Relaxed structures from a DFT study of interstitial Zn near the interface of amorphous Al2O3 on amorphous InGa3Zn2O8

They can include metastable forms and reference structures, such as a clean host or a free molecule. Learned potentials proposed many of the starting structures, and made any amorphous part.

A periodic cell (Al104Ga60In20O316Zn41, charge +2), relaxed in HSE06:
541
Lattice="11 11 0 -11 11 0 0 0 25.3497" pbc="T T T"
Ga -2.677 3.903 0.192
O -3.121 9.394 0.218
Ga -2.595 14.874 0.21
O 7.885 9.215 0.281
O 0.262 9.906 0.268
O 0.278 20.9 0.271
In 2.547 3.876 0.384
In 2.526 15.028 0.389
Zn 3.413 12.049 0.52
Zn 5.273 10.228 0.724
Zn -3.489 11.317 0.721
Zn -7.39 11.676 0.679
O 5.968 6.962 0.821
O -5.352 7.301 0.776
Ga -1.427 9.085 0.949
Ga 5.558 16.381 0.894
Ga -1.413 20.055 0.899
Ga -5.442 16.162 1.041
O 3.716 16.553 1.047
Ga 3.438 18.425 0.991
Ga 3.177 7.237 1.144
Zn 8.097 11.917 1.059
O 5.739 13.992 1.141
O -2.044 16.443 1.146
O -2.083 5.358 1.236
O 3.668 5.455 1.176
In -0.101 6.162 1.22
O -5.23 14.182 1.225
In -0.034 17.187 1.23
O 1.511 18.718 1.175
O 1.39 7.749 1.266
O -2.039 2.72 1.547
O 3.469 10.329 1.602
O -1.964 13.807 1.592
Zn -0.015 13.865 1.636
Zn -0.028 2.878 1.694
O -7.716 10.106 1.742
O 0.385 11.946 1.723
O -8.037 13.302 1.679
O 2.886 13.45 1.702
O 0.336 0.989 1.755
Zn 1.491 10.054 1.846
Zn -9.566 9.687 1.889
O 6.366 11.254 2.019
O -2.029 10.533 2.16
O 9.024 10.575 2.161
O -4.726 11.366 2.228
O -1.179 7.755 2.319
O 0.772 15.485 2.319
O -1.125 18.797 2.327
O 0.661 4.516 2.391
O 4.062 8.006 2.588
Ga 5.946 12.982 2.6
O -5.039 5.487 2.746
Ga -4.975 13.112 2.661
Zn -2.71 17.39 2.747
Zn -2.716 6.378 2.834
O -7.081 7.822 2.77
O -5.114 16.441 2.909
Ga -0.737 11.396 3.143
O 7.25 7.937 3.232
O -3.752 7.976 3.171
Ga 10.347 11.364 3.208
Zn -2.344 3.585 3.258
Ga 5.581 7.236 3.319
Ga -5.399 7.28 3.312
Zn -2.273 14.631 3.271
Ga 3.82 9.765 3.406
Ga -7.162 9.871 3.466
O 0.372 9.854 3.55
In 7.33 9.939 3.456
In -3.725 9.997 3.498
Ga -8.181 13.021 3.467
Ga 2.781 13.002 3.464
O 0.392 20.816 3.608
O 7.291 13.264 3.819
Ga -0.279 8.104 3.899
O 2.731 11.26 3.915
O 4.622 13.436 3.868
O -6.369 13.552 3.899
Zn 4.784 15.526 3.889
O 0.96 17.716 3.887
O 0.963 6.766 4.011
O -3.718 13.462 3.953
Zn -6.338 15.595 4.047
Ga -0.285 19.054 3.965
Ga 1.249 4.856 4.106
O -8.159 11.351 4.13
Ga 1.258 15.809 4.069
O -1.002 1.841 4.297
O -2.36 5.137 4.308
O 5.416 9.871 4.323
O -1.01 12.851 4.274
O -2.294 16.209 4.287
Zn 2.813 18.113 4.311
O -5.596 9.737 4.402
O 1.766 3 4.556
O 1.734 13.918 4.598
O 3.104 16.162 4.635
O 3.044 5.266 4.872
O 8.647 10.645 4.933
O -8.054 8.904 5.024
O 2.996 8.934 5.034
O -2.38 10.68 4.963
O -5.906 7.183 5.134
Zn 1.586 10.322 5.101
O 5.166 7.258 5.162
Zn -9.389 10.322 5.152
Ga -2.719 12.513 5.221
Ga 8.282 12.476 5.217
Zn 2.399 7.126 5.304
O -1.015 8.046 5.562
Ga -5.549 13.447 5.608
Ga 5.426 13.38 5.597
O 5.885 15.179 5.585
O -0.963 19.003 5.638
O -5.113 15.245 5.697
O 0.485 4.701 5.845
O 0.518 15.693 5.807
Zn -0.334 2.928 5.89
Ga 4.723 8.912 5.916
Zn -0.323 13.912 5.882
Ga -6.403 8.825 5.974
O -4.384 12.137 6.117
O 6.638 12.131 6.135
In -3.229 4.929 6.225
In -3.19 15.958 6.183
Zn 4.784 16.825 6.401
O -2.281 2.827 6.494
Zn 4.835 5.91 6.456
Zn -0.343 6.373 6.497
O -2.255 13.822 6.522
In 2.412 14.862 6.527
In 2.418 3.869 6.565
Zn -0.254 17.324 6.599
In 9.095 9.534 6.699
In -1.904 9.557 6.715
O 0.596 10.314 6.692
O 3.989 13.406 6.745
O 0.57 21.297 6.716
O -6.99 13.435 6.769
O -6.493 10.424 6.991
O 4.573 10.453 6.976
O 1.465 7.14 7.126
O 7.062 9.141 7.169
O -3.927 9.167 7.226
Ga -4.728 10.802 7.386
O 0.942 2.472 7.454
O -1.827 5.701 7.451
Ga 6.342 10.805 7.466
O 0.938 13.493 7.47
O -1.816 16.687 7.459
O 1.311 18.064 7.495
O -4.711 5.978 7.63
Ga 0.889 8.752 7.73
O 3.604 16.08 7.727
O -4.669 17.005 7.687
O 3.626 5.116 7.766
O -6.784 8.028 7.78
O 4.241 8.043 7.773
Zn -9.508 11.6 7.789
Zn 1.466 11.628 7.774
Ga 0.846 19.755 7.802
O -2.115 11.213 8.143
O 8.766 11.214 8.094
O -0.845 8.662 8.365
Ga -6.571 12.914 8.474
Ga 4.409 12.907 8.461
In -2.963 13.198 8.511
In 8.029 13.215 8.496
O -0.903 19.862 8.488
Ga 3.866 9.773 8.626
Zn 2.959 6.726 8.744
Ga -7.151 9.768 8.674
O -4.883 12.157 8.701
O 6.106 12.202 8.717
Zn 2.858 17.688 8.715
In -4.834 7.807 8.77
In 6.195 7.822 8.774
O 2.053 9.442 8.916
O -8.969 9.512 8.933
O -7.86 11.727 8.908
O 3.131 11.691 8.864
Ga -5.541 15.825 8.964
Ga 5.439 15.821 8.951
O -3.883 3.993 9.07
O -3.875 14.976 9.097
Ga 0.361 2.736 9.231
Zn -2.226 5.128 9.234
Ga 0.37 13.755 9.248
Zn -2.226 16.121 9.237
O -1.363 3.209 9.523
O -5.526 9.694 9.621
O 5.523 9.74 9.555
O -1.353 14.209 9.559
O 4.461 14.298 9.643
O 0.24 0.862 9.683
O 0.271 11.879 9.717
O -6.513 14.298 9.666
O 1.609 3.952 9.834
Ga 9.581 10.922 9.781
O -3.219 7.308 9.948
Ga -1.499 7.904 9.891
Ga -1.413 10.998 9.867
O 1.596 14.972 9.871
Ga -1.495 18.913 9.944
O -6.141 6.29 9.962
O 4.864 6.302 9.981
O -3.217 18.336 9.987
O -0.947 6.228 10.358
Zn 1.933 11.022 10.36
Zn -9.083 11.054 10.389
O -0.943 17.231 10.373
O 2.057 6.938 10.562
Zn -4.726 11.238 10.576
Zn 6.293 11.258 10.583
O -2.804 12.043 10.596
O 8.218 12.005 10.568
O 2.101 17.91 10.651
Ga 3.079 3.352 10.839
Ga 3.074 14.361 10.845
O -1.186 9.471 10.949
O -1.198 20.481 11.002
In 0.731 5.41 11.159
In 0.718 16.408 11.227
O 3.013 9.792 11.325
O -8.027 9.808 11.363
O -8.569 12.768 11.54
O 2.444 12.75 11.502
In -1.865 2.583 11.676
Zn -3.146 6.317 11.74
In -1.852 13.632 11.706
Ga 4.488 6.346 11.79
Zn -3.133 17.328 11.757
Ga 4.45 17.367 11.771
Ga 2.207 8.274 11.865
Ga 2.206 19.277 11.914
O -0.026 3.539 11.984
O 3.565 4.67 12.049
O -5.678 12.028 12.079
O 5.325 12.027 12.079
O -0.013 14.549 12.094
O 3.578 15.667 12.05
O -2.778 4.457 12.157
O -2.802 15.474 12.168
O -4.909 6.915 12.406
O 6.104 6.919 12.432
Zn 3.672 11.165 12.527
Zn -7.307 11.143 12.559
Ga -1.126 9.106 12.832
O -0.713 12.062 12.8
Ga 1.062 12.555 12.779
O -0.684 1.105 12.851
Ga 1.098 1.562 12.852
O -2.492 7.865 12.937
Ga -1.127 20.11 12.86
O 3.491 7.445 12.951
O 0.643 8.317 12.968
O 3.515 18.471 12.986
O -2.477 18.85 12.979
O 0.641 19.331 13.011
O 0.632 5.644 13.269
O 0.66 16.655 13.32
Ga -4.803 12.872 13.419
Ga 6.201 12.864 13.422
Ga -4.248 8.248 13.539
O -9.007 11.091 13.548
O 1.96 11.062 13.488
Ga 6.771 8.253 13.561
O -2.96 13.122 13.63
O 8.045 13.114 13.623
Al 0.062 4.058 13.695
O -5 14.679 13.695
O 6.012 14.673 13.691
Al -3.162 4.094 13.843
Zn 4.121 4.141 13.789
O -4.426 10.04 13.787
O 6.599 10.047 13.791
Zn 4.139 15.143 13.783
Al -3.17 15.104 13.854
Al 0.156 15.07 13.872
O 1.372 13.789 14.046
O 1.301 2.876 14.091
Al 0.72 7.055 14.26
Al 0.726 18.073 14.3
O -1.259 10.024 14.426
O 9.732 10.033 14.443
O -1.438 4.036 14.611
Ga -1.546 11.943 14.572
Ga 9.469 11.954 14.597
O -1.462 15.043 14.625
O -3.476 5.613 14.799
Al -7.23 7.511 14.83
Al 3.752 7.495 14.791
O -3.487 16.615 14.827
O 4.228 5.718 15.024
O 4.231 16.714 15.027
O -5.2 7.621 15.096
O 5.787 7.626 15.094
O -7.594 9.315 15.1
O 3.391 9.297 15.061
Al 2.028 10.477 15.117
O -5.47 12.368 15.123
O 5.549 12.37 15.13
Al -8.955 10.489 15.177
O 2.111 6.791 15.253
O -0.647 7.284 15.312
Al -4.508 10.85 15.319
Al 6.517 10.856 15.323
O 2.124 17.82 15.281
O -0.643 18.289 15.355
O 3.321 3.447 15.518
O 3.337 14.435 15.514
Al -5.094 5.802 15.632
Al -5.108 16.808 15.643
Al -2.203 6.502 15.743
Al 1.523 13.516 15.815
Al -2.202 17.5 15.754
O -0.43 1.917 15.909
Al 1.483 2.532 15.865
Al 2.585 5.146 15.906
Al -1.005 8.995 15.931
O -2.914 11.392 15.903
O 8.107 11.384 15.921
O -0.438 12.913 15.879
O 0.869 15.302 15.878
Al 2.571 16.14 15.858
Al -1.019 20.006 15.944
O 0.729 9.645 16.027
O 2.34 11.946 16.035
O 0.897 4.298 16.148
O -2.688 8.229 16.09
O -8.673 11.981 16.059
O -2.703 19.222 16.098
O 0.708 20.67 16.052
Al -6.175 13.708 16.174
Al 4.847 13.716 16.171
Al -1.112 3.585 16.409
Al -1.154 14.564 16.395
O -5.221 9.811 16.525
O 5.777 9.821 16.512
O -5.147 15.14 16.492
O 5.874 15.144 16.491
Al -4.36 8.226 16.736
Al 6.617 8.225 16.737
Al -6.887 9.366 16.743
Al 4.112 9.367 16.687
O -1.938 5.197 16.941
O -2.828 2.889 16.962
O -6.888 7.653 17.011
O 4.127 7.67 17.022
O -2.845 13.895 17.001
O -1.964 16.195 16.973
O -4.236 6.389 17.175
O -4.281 17.396 17.203
Al -3.604 4.438 17.369
Al -3.644 15.446 17.387
Al -2.944 12.22 17.473
Al 8.077 12.23 17.478
O 2.728 5.34 17.648
O -8.047 10.213 17.64
O 2.993 10.196 17.648
O 2.661 16.308 17.603
O -6.603 12.959 17.668
O 4.412 12.964 17.665
O 1.634 2.542 17.825
Al 1.23 9.618 17.755
O 1.646 13.567 17.755
Al 1.206 20.635 17.781
Al -8.228 12.041 17.927
Al 2.791 12.03 17.89
O -0.705 9.117 18.091
Al 2.944 17.98 18.14
O -0.72 20.123 18.123
O -0.605 3.474 18.232
Al 1.265 4.362 18.233
Al 2.99 7.007 18.183
O -0.569 14.482 18.188
O 1.491 18.97 18.235
O 1.515 7.968 18.258
O -4.37 11.636 18.328
O 6.641 11.637 18.325
Al 1.281 15.343 18.319
O -4.065 8.552 18.463
O 6.92 8.569 18.454
O -1.532 11.813 18.462
O 9.445 11.819 18.52
Al 0.031 12.803 18.506
Al 0.019 1.818 18.572
O 0.216 5.753 18.588
O -10.027 11.207 18.613
O 1.012 11.209 18.561
O 0.222 16.746 18.593
Al -3.648 6.852 18.931
Al -1.435 16.092 18.934
Al -1.433 5.079 18.96
Al -0.143 7.45 18.961
Al -3.662 17.881 18.957
Al -0.149 18.454 18.953
O -3.389 4.806 19.091
O -1.905 6.889 19.093
O -3.479 15.864 19.108
O -1.911 17.886 19.083
Al -5.771 12.577 19.212
Al 5.25 12.592 19.214
Al -1.455 10.241 19.318
Al -4.529 10.086 19.37
Al 6.486 10.109 19.357
Al 9.556 10.242 19.357
O 3.518 11.936 19.645
O -6.179 9.376 19.653
O -7.502 11.945 19.671
O 3.612 6.831 19.821
O 4.887 9.349 19.767
O 3.559 17.804 19.765
O 1.968 4.267 20.043
O 1.986 15.247 20.049
O -4.944 6.459 20.086
O -4.956 13.949 20.129
O 6.052 13.959 20.136
O 8.047 9.964 20.231
O -2.945 10.083 20.213
O 0.58 12.883 20.22
O 0.561 1.898 20.284
O 6.168 6.612 20.305
Al 1.073 11.128 20.441
Al -9.929 11.156 20.493
Al 6.249 15.734 20.531
Al -4.756 15.753 20.548
Al -6 7.847 20.622
O -8.807 9.749 20.604
O 2.206 9.709 20.582
Al 3.842 10.483 20.632
O -5.177 11.489 20.618
O 5.873 11.521 20.622
O -1.121 4.727 20.685
O 0.283 7.504 20.689
O -0.464 10.3 20.74
Al -7.133 10.485 20.672
O -1.131 15.693 20.65
O 0.282 18.502 20.672
Al 3.025 5.494 20.799
Al 4.957 7.87 20.775
Al 3.041 16.499 20.805
O -0.491 21.349 20.804
Al 1.401 3.065 21.226
Al 1.419 14.015 21.206
O 4.474 4.641 21.398
O 4.458 15.627 21.425
Al 0.137 5.833 21.525
Al -4.336 12.851 21.456
Al 6.686 12.88 21.484
Al 0.159 16.807 21.491
Al 1.823 19.145 21.526
Al 1.811 8.134 21.565
O -4.663 8.577 21.621
O 1.892 6.242 21.921
O -7.314 8.189 21.877
Al -3.309 9.573 21.874
Al 7.774 9.646 21.934
O 1.898 17.244 21.908
O 3.661 8.15 22.021
O 6.15 9.013 22.043
O -2.652 13.328 21.954
O 8.361 13.406 21.974
O -3.71 15.831 22.034
O -3.728 4.916 22.052
Al -2.023 15.177 22.118
Al -2.032 4.258 22.154
O 1.101 11.374 22.231
O 2.799 13.408 22.197
O -8.225 13.466 22.244
O -9.894 11.395 22.294
O 0.51 3.991 22.402
O 3.995 10.869 22.416
O 0.526 14.95 22.362
O -6.991 10.948 22.477
Al -0.285 10.158 22.554
Al -6.771 14.391 22.643
Al -0.258 21.182 22.611
O -1.813 9.057 22.694
Al 4.212 14.375 22.653
O -1.777 20.049 22.736
O -1.123 6.043 22.773
O -3.798 11.091 22.847
O 7.294 11.163 22.843
O -5.288 13.446 22.835
O 5.728 13.499 22.848
O -1.057 16.998 22.756
Al -8.421 11.84 23.039
Al 2.585 11.785 22.978
O 0.911 19.819 23.034
O 0.899 8.819 23.063
Al 5.56 10.487 23.219
Al -2.489 12.337 23.44
Al 8.552 12.394 23.445
Al -4.356 5.8 23.456
O -5.926 6.424 23.536
O 5.156 6.394 23.514
Al -1.677 7.487 23.531
Al -6.699 7.957 23.48
Al -5.526 10.85 23.511
Al -4.31 16.67 23.469
Al -1.596 18.441 23.512
Al 4.242 7.819 23.631
O -0.974 11.467 23.828
O 10.042 11.509 23.901
O -1.669 14.757 23.912
O -3.267 18.026 23.921
O -1.667 3.805 23.957
O -3.341 7.136 24.042
Al 0.088 14.97 24.028
Al 0.099 3.984 24.073
O -5.533 9.189 24.134
O 4.043 14.355 24.424
O -6.877 14.509 24.405
O 5.413 9.067 24.459
O -8.026 8.091 24.639
O 2.091 11.54 24.621
O 2.904 7.947 24.75
O -8.831 11.585 24.699
O 5.123 11.698 24.727
Al 5.737 13.45 24.725
Al 1.076 8.394 24.822
O 7.587 12.979 24.829
Al -5.201 13.624 24.761
O -4.282 15.463 24.809
Al 1.139 19.396 24.775
O -4.325 4.653 24.884
O -5.811 11.892 24.907
O -3.393 12.89 24.868
O 0.98 5.16 25.035
O -0.689 7.696 24.997
Al -4.338 8.245 25.044
O 0.529 13.589 25.047
O 0.951 16.164 24.98
O -0.62 18.68 24.976
O 0.567 2.615 25.097
Al 6.801 7.987 25.074
Al 0.375 11.762 25.134
Al 0.464 0.762 25.227
